Calculated properties

## L21 Pd2HfAl (110) surface
RPBE results
adsorption energy of atomic hydrogen at the GGA-RPBE level: -0.29 eV
E_ads of CO (RPBE): -1.63 eV
relative adsorption energy E_ad(H) − E_ad(CO) at the RPBE level: 1.34 eV

## thortveitite-type Ca2As2O7 [C2/m]
r2SCAN results
ε_elec from r2SCAN: 2.89

## layered LiVO2 [R-3m, rhombohedral]
r2SCAN+U results
theoretical energy gap: 1.1 eV

## C: diamond with 1 Si added and 2 C removed, structure d29ce4
PBEsol results
E − E_initial: -4.39 eV

## Zn6S5 [I-4m2, tetragonal]
r2SCAN results
volume per atom: 21 Å³ per atom

## La2NiCu [Fm-3m], (110) surface, no spin
r2SCAN results
surface formation energy: 0.7 J m-2

## V3PN (130) surface [Cmcm, orthorhombic]
PET-MAD, on structures that it relaxed and DFT didn't results
remark: on (130), nearest to V
E_a(N2(g) dissociative adsorption, MLIP//MLIP): 0.72 eV
MLIP activation barrier E_a for dissociation of adsorbed N2 at MLIP-optimized geometries: 1.28 eV
energy of the N2 dissociation transition state, optimised and evaluated with a machine-learned interatomic potential: 0.72 eV
MLIP energy of adjacent coadsorbed N2 fragments (MLIP-relaxed structures): -0.18 eV

## AcSe [Fm-3m, cubic]
PBE results
volume per atom: 32 Å³ per atom